Simulation summary

gas-phase dissociation SnMe3(Me-amd) → SnMe3 + Me-amd, Me-amd: N,N'-dimethylacetamidinato
functional: r²SCAN-D4//ωB97X-D3(BJ)
remark: not checked against measurements
BDE(0 K): 2.87 eV